Calculated properties

| crystal | symmetry | method | result |
|---|---|---|---|
| Sr₅Ge₂N₆ | C2/c, #15 | hybrid DFT (HSE06) | magnetization M 0.0 μB/atom |
| ZrIrSi | Pnma | DFT (r2SCAN) | rms Fermi velocity 3.01 10⁵ m/s; ωp (E ∥ a) 2.38 eV; ωp,b 2.85 eV; ωp,c 3.32 eV |
| BaAg2MnV2O8 | P-3 | harmonic phonons (r2SCAN+rVV10, with PBEsol+U's Born charges) | r2SCAN-calculated lowest optical vibrational frequency at Γ (minus sign for imaginary modes) 43 cm⁻¹; frequency of the top phonon branch at Γ at the r2SCAN level, ignoring LO-TO splitting 878 cm⁻¹; lowest cell-doubling phonon frequency (r2SCAN, negative if imaginary) -15 cm⁻¹; largest imaginary phonon frequency (r2SCAN, given as negative, 0 if none) -15 cm⁻¹; highest frequency in the r²SCAN phonon dispersion 929 cm⁻¹ |
| Ba2La2Se5 | Cmcm | r2SCAN+rVV10 | incompressibility 46 GPa |